First-principles data

* YSc2Al2N5 [R3m, rhombohedral]: DFT (r2SCAN) average volume per atom 10.8 Å3/atom
* Cu2Se3 [Immm, orthorhombic]: DFT (r2SCAN) ΔH_f 0.05 eV/atom
* SrPb2Te3 [Immm, orthorhombic]: DFT (LDA) average volume per atom 33.3 Å3/atom
* Zr4S5Se2Te [P3m1, trigonal], pressurized to 2 GPa: rMGGAC (remark: doubtful: the average over energy may be far from the value at the Fermi level itself, and can even change the other way) density of states within about 0.4 eV of the Fermi energy 0.348 states/eV per atom
* MgZrCo2 [Fm-3m]: PET-OMat-S (machine-learned potential) isotropic aggregate V_P 5.731 km s⁻¹, v_t (polycrystal) 3.177 km s⁻¹, Debye temperature from elastic constants 430.7 K
* Cd4HfGeO8 [C2/m, monoclinic]: DFT (r2SCAN) (remark: doubtful) harmonic average of the effective mass of holes over crystal directions 2.095 m_0
* Nb2Mo3Se10 [Cm], -3.6% biaxial strain in the (001) plane: r2SCAN+rVV10 average volume per atom 19.9 Å3/atom
* C28H18N6 [P-1, triclinic]: DFT (LDA) (remark: doubtful: the gap is so narrow that the bands may be crossed or inverted) theoretical minimum direct energy gap 0.162 eV